First-principles data

MgTiPd14 (P4/mmm), point defect Mg_{Pd}^× (site 4 of 5), 32-atom host supercell / SCAN+rVV10 (remark: doubtful: the average over energy may be far from the value at the Fermi level itself, and can even change the other way) / mean density of states in a window of roughly ±0.4 eV centred on EF: 0.905 states/eV per atom
AuCu3Al2 (C2/c) / GAM / mean density of states in a window of roughly ±0.4 eV centred on EF: 0.228 states/eV per atom
Hf3Pd4Si4 (Immm), point defect Ge_{Si} (next to 6 Hf, 2 Pd and 1 Si), 25% Ge doping / OFR2 / mean density of states in a window of roughly ±0.4 eV centred on EF: 0.310 states/eV per atom
TaW4N5 (P-6m2), point defect V_{W}^× (site 2 of 2), 40-atom host supercell / HSE / mean density of states in a window of roughly ±0.4 eV centred on EF: 0.312 states/eV per atom
TaCu3Zn2 (P4/mmm), point defect Hf_{Ta}, 1/4 substitution / GGA-PBEsol / mean density of states in a window of roughly ±0.4 eV centred on EF: 0.433 states/eV per atom
Nb2VMo (F-43m), point defect v_{V}^×, 32-atom host supercell / GGA-PBEsol / mean density of states in a window of roughly ±0.4 eV centred on EF: 1.101 states/eV per atom
trirutile WV2O6, point defect Au_{W}, 1/4 substitution / r²SCAN / mean density of states in a window of roughly ±0.4 eV centred on EF: 0.298 states/eV per atom / spin polarization near the Fermi level: 91.59 % / total spin moment ms of the cell: 11 μ_B / highest spin moment of any atom: 1.493 μ_B
VCoGe (Pnma) / r²SCAN+rVV10 / mean density of states in a window of roughly ±0.4 eV centred on EF: 0.763 states/eV per atom